DFT results

- MgMn2Cl6 (C2/m): vdW-DF2 (remark: not the ground state) magnetic moment per atom 1.11 μB per atom
- Pd12CuSb3 (P4/mmm), neutral Pd vacancy (site 5 of 5), 32-atom cell: r2SCAN+SOC density of states N(E) averaged over approximately EF ± 0.4 eV 0.503 states/eV per atom
- FeYF₆ (C2/m), (100) facet, 7.9 Å film: HISS magnetic moment per atom 0.62 μB per atom
- Mg₃S₂Se (Cc), (010) facet, 18.3 Å film: LDA (remark: doubtful: it includes the strain energy of another functional's geometry) surface energy σ 0.63 J/m2
- WNbTa₂C₃ (R3m), Ta_{W}⁰, 28-atom cell, from the pure elements: r2SCAN+SOC (remark: doubtful: it includes the strain energy of another functional's geometry) E_f -1.23 eV
- FeHfP (Pnma), C_{P}, 1 in 8: HSE density of states N(E) averaged over approximately EF ± 0.4 eV 0.377 states/eV per atom
- Ba2Zn2SiSn (P-6m2), (11-20) surface, 9.0 Å film: GGA-PBEsol surface energy σ 0.75 J/m2
- Zn₄Pd₅Sc (P4/mmm), (110) facet, 6.7 Å film: GGA-PBEsol density of states N(E) averaged over approximately EF ± 0.2 eV 0.369 states/eV per atom
- Y4N3 (I4/mmm): GGA-PBEsol E_f -1.55 eV atom⁻¹
- ordered PtS₀.₅SeTe₀.₅ (P2₁), sheet, 3 layers: rVV10 (remark: doubtful) electron affinity χ 5.17 eV
- NiPdCo₄ (Amm2), (010) facet, 3.8 Å film: GGA-PBEsol computed VBM–CBM gap 0.00 eV
- Au₈PdMg₂ (C2/m): r²SCAN density of states N(E) averaged over approximately EF ± 0.4 eV 0.263 states/eV per atom
- ZnAuMgBa (R3m), (11-20) facet, 4.7 Å film: GGA-PBEsol workfunction 2.51 eV
- Ru₂BiScO₆ (R3), V_{O}⁰ (3-fold site), 30-atom cell: HSE (remark: doubtful: the average over energy may be far from the value at the Fermi level itself, and can even change the other way) density of states N(E) averaged over approximately EF ± 0.4 eV 0.354 states/eV per atom
- La2MnPt3As4 (P-4m2): vdW-DF-cx (remark: not the ground state) density of states N(E) averaged over approximately EF ± 0.4 eV 0.499 states/eV per atom, spin polarisation of the electronic states near the Fermi level -33.05 %, highest spin moment of any atom 3.510 Bohr magnetons
- CrMo₄Nb (P4/mmm), (101) facet, 11.8 Å film: HSE (remark: doubtful: it includes the strain energy of another functional's geometry) surface energy σ 3.39 J/m2
- PbAg₂Br₄ (C2/m), (110) facet, 8.5 Å film: GGA-PBEsol surface energy σ 0.13 J/m2
- AgF2H (R-3m), (11-20) surface, 7.4 Å film: HSE06@PBE electron affinity χ 3.79 eV
- Au₄HfMg₃ (P4/mmm): r²SCAN density of states N(E) averaged over approximately EF ± 0.4 eV 0.435 states/eV per atom
- GeBi₂Sb₂Te₇ (P-3m1), As_{Te} (next to 3 Sb), 1 in 21: optB88-vdW computed maximum gap around the Fermi energy 0.285 eV, computed energy of the lowest unoccupied state relative to the highest occupied state 0.000 eV
- BiAgF₄ (P4/mmm), (101) facet, 9.8 Å film: vdW-DF3-opt2 (remark: doubtful: it includes the strain energy of another functional's geometry) surface energy σ 0.41 J/m2
- Cu₃Zr (P6₃/mmc), (0001) facet, 8.4 Å film: HISS workfunction 4.11 eV
- IrYSi₃ (I4mm), (100) facet, 6.2 Å film: r²SCAN workfunction 4.22 eV
- Bi2Sb2STe5 (P2/m), sheet, 2 layers: sX-LDA computed VBM–CBM gap 0.66 eV
- RbGeF2Cl (P21/m): SG4 (remark: doubtful) hole effective mass (harmonic mean over directions) 1.276 m_0
- GaRbPH (P3m1): GGA-PBEsol computed VBM–CBM gap 1.59 eV
- Zn₄Pt₂La (P4₂/mnm), V_{Zn}⁰, 28-atom cell, from the pure elements: PET-OMat-S (machine-learned potential) E_f 1.13 eV
- AlBN2 (Pc), (010) surface, 11.3 Å film: LDA (remark: doubtful: it includes the strain energy of another functional's geometry) surface energy σ 2.72 J/m2
- ZrRuGe (Pnma): r²SCAN (remark: doubtful: the average over energy may be far from the value at the Fermi level itself, and can even change the other way) density of states N(E) averaged over approximately EF ± 0.4 eV 0.414 states/eV per atom
- Ag2Cu2Al (P3m1), neutral Ag vacancy (next to 6 Ag and 6 Cu), 40-atom cell, from the pure elements: r²SCAN E_f 0.95 eV
- scandium nickel borocarbide, (100) film, about 8 Å thick (on the ordered crystal's own axes), with Co for the outermost Ni: GGA-PBEsol workfunction 4.54 eV
- Ta3WMn2 (P4/mmm): GGA-PBEsol (remark: without LO-TO splitting) top zone-centre optical mode 291 cm⁻¹